First-principles data

At the LDA on r2SCAN+rVV10 geometries level, a free-standing ($\bar{1}$11) slab of monoclinic (P21/c) ZrO$_2$ with 6 cation layers (bare, doped with 1 Nb for Zr and 1 N for O per 44 Å² cell, dopants in the second cation layer) (remark: not checked against measurements) shows a solution energy of Nb taking up monoclinic NbON and giving off monoclinic ZrO$_2$ of 0.430 eV per Nb and a ΔE$_{vac}$(doped) − ΔE$_{vac}$(undoped) with ΔE$_{vac}$ taken as dopant-side face minus far face of 0.12 eV.